Simulation summary

According to r2SCAN, Sr₈Ni₄O₁₅ (C2/m, no. 12) (remark: the magnetic order is undecided) has a magnetic moment per atom of 0.09 μB per atom.
According to r²SCAN+D4, Bi₂GeTe₄ (R3̄m, no. 166) has a magnetic moment per atom of 0.00 μB per atom.
According to r2SCAN, HfCrAs (P6̄2m, no. 189) has a magnetic moment per atom of 0.83 μB per atom.
At the r2SCAN level, MnFeGa2 (I-4m2) shows a magnetic moment per atom of 1.39 μB per atom.
According to r²SCAN+rVV10, 1T'-phase tungsten disulfide (P2₁/m, no. 11) has a magnetic moment per atom of 0.00 μB per atom.
At the r2SCAN level, Pd₃Te (I4̄, no. 82) shows a magnetic moment per atom of 0.00 μB per atom.
According to r2SCAN, SrW₄Ge (Pmm2, no. 25) has a magnetic moment per atom of 0.00 μB per atom.
At the r²SCAN+U level, NiTiMoO6 (Pbcn) (remark: the magnetic order is undecided) shows a magnetic moment per atom of 0.00 μB per atom.
At the r2SCAN level, FeGa₂Sn (P4/nmm, no. 129) shows a magnetic moment per atom of 0.65 μB per atom.
At the r²SCAN+U level, Mn3FeRe3F21 (Cc) shows a magnetic moment per atom of 0.00 μB per atom.
According to r2SCAN, CrFeGe (Pbcm) has a magnetic moment per atom of 0.00 μB per atom.
According to r2SCAN, NiAl3Ge3 (R-3m) has a magnetic moment per atom of 0.00 μB per atom.
At the r²SCAN+U level, V3SiO6 (I41/amd) shows a magnetic moment per atom of 0.00 μB per atom.
According to r²SCAN+U, TiGeMoO6 (P-1) has a magnetic moment per atom of 0.00 μB per atom.
According to HSE06, Rb3AsTeS3 (Pnma) has a magnetic moment per atom of 0.00 μB per atom.
At the r2SCAN level, Pd₇Pt₆Cu₁₉ (P4/mmm, no. 123) shows a magnetic moment per atom of 0.00 μB per atom.